First-principles data

| Crystal | Space group | System | Functional | Result |
|---|---|---|---|---|
| C15 Cr2Nb | Fd-3m, #227 | Ga-on-Cr substitution, 1/16 substitution | MS1 | energy of substitution -1.08 eV |
| scheelite NbLaO4 | - | (101)-oriented surface, film thickness 14.6 Å | HSE06 | average nearest-neighbour interatomic distance 1.942 Å; distance between the top and bottom atomic planes of the slab 13.66 Å; minimum nearest-neighbour distance 1.803 Å |